compound	space group	case	method	remark	S (600 K, doping 1e+18 cm⁻³) [μV K⁻¹]	S (600 K, doping 1e+19 cm⁻³) [μV K⁻¹]	S (600 K, doping 1e+20 cm⁻³) [μV K⁻¹]	S (600 K, doping 1e+21 cm⁻³) [μV K⁻¹]
triclinic CuDyO₈W₂	P1̄, #2	n-type carriers	r²SCAN + spin-orbit coupling	The undoped crystal's own electrons and holes change the coefficient by 10 μV/K or more up to 10¹⁸ per cm³ at 900 K, and the second set's often at heavier doping and lower temperature too. Those values hang on the gap, and on giving electrons and holes the same relaxation time. r2SCAN usually makes a gap too narrow. In the DFT code and without spin-orbit coupling, HSE06 gives these bands a gap of 2.37 eV	-707	-509	-312	-128